When rhombohedral gold scandium oxide AuScO2 (R-3m) is calculated with B3LYP, the volume is 14.3 Å³ per atom.